Calculated properties

According to LDA, B2 TaRu [Pm-3m, cubic] has a density of states within about 0.2 eV of the Fermi level of 1.481 states/eV per atom and a mean Fermi velocity of 3.463 10⁵ m/s.